First-principles data

MgZr4Zn5 in P4/mmm
functional: r²SCAN
stiffness matrix element C11: 121 GPa
stiffness matrix element C12: 81.3 GPa
stiffness matrix element C13: 87.2 GPa
stiffness matrix element C33: 123 GPa
stiffness matrix element C44: 60.6 GPa
stiffness matrix element C66: 71.4 GPa